{"formula": "BiInS₃", "sg": "No. 11", "xc": "r2SCAN", "ΔEf [eV/atom]": -0.60}
{"formula": "CaNi₃Zn₂", "sg": "No. 191", "case": "in the CaNi₃Al₂ lattice", "xc": "revTPSS", "density of states within about 0.2 eV of the Fermi energy [states/eV per atom]": 0.517, "maximum local spin moment [μB]": 0.000}
{"formula": "GaBAs2", "sg": "P3m1", "case": "+1.2% biaxial strain in the (0001) plane", "xc": "r2SCAN", "remark": "without LO-TO splitting", "maximum zone-center phonon frequency (no LO-TO splitting) [cm-1]": 633}
{"formula": "MgCd₃Te₄", "sg": "No. 215", "xc": "r2SCAN", "min. optical phonon freq. at Γ (imag. as negative) [cm-1]": 35.82, "directionally averaged lattice thermal conductivity κL at 300 K [W/mK]": 5.234, "average lattice thermal conductivity of the isotopically pure crystal at 300 K [W/mK]": 5.314}
{"formula": "NiAuCd2", "sg": "R3m", "xc": "PET-OMat-S (machine-learned potential)", "remark": "without LO-TO splitting", "maximum zone-center phonon frequency (no LO-TO splitting) [cm-1]": 221}
{"formula": "Cs₂SrCaBr₆", "sg": "No. 225", "xc": "PBEsol", "remark": "without LO-TO splitting", "maximum zone-center phonon frequency (no LO-TO splitting) [cm-1]": 211}
{"formula": "Cd₃HgSTe₃", "sg": "No. 160", "xc": "r2SCAN", "calculated density [g/cm³]": 6.047, "mean NN distance [Å]": 2.728, "cell parameter a [Å]": 4.523, "c-axis lattice parameter [Å]": 44.30, "average of the 4 shortest interatomic distances from the Hg site [Å]": 2.816}
{"formula": "CaPbMo2O8", "sg": "I-4", "xc": "LDA", "me* [m_0]": 1.94}
{"formula": "MoMn₂Si", "sg": "No. 225", "xc": "RPA@r²SCAN", "ΔEf [eV/atom]": -0.24}
{"formula": "MgAg₂SnTe₄", "sg": "No. 82", "case": "under uniaxial strain of +2.4% in the [100] direction", "xc": "PBEsol", "min. optical phonon freq. at Γ (imag. as negative) [cm-1]": 27.65}
{"formula": "CaAlAsO", "sg": "No. 186", "xc": "SevenNet-0 (machine-learned potential)", "V/N [A^3/atom]": 19.2}
{"formula": "HfTiZn", "sg": "No. 129", "xc": "PET-OMAD-S (machine-learned potential)", "ΔEf [eV/atom]": -0.05}
{"formula": "Pd3Al2GaO6", "sg": "C2/m", "xc": "RPA@r²SCAN", "ΔEf [eV/atom]": -1.99}
{"formula": "lutetium orthoaluminate", "sg": "No. 167", "xc": "r²SCANh", "calculated bandgap energy [eV]": 6.93}
{"formula": "InGa₂BP₄", "sg": "No. 160", "case": "(0001) biaxial strain, ε = +0.5%", "xc": "GW (G0W0@HSE06)", "calculated bandgap energy [eV]": 1.07}
{"formula": "GaAl₆Sb₃As₄", "sg": "No. 12", "xc": "SCAN+rVV10", "V/N [A^3/atom]": 20.4}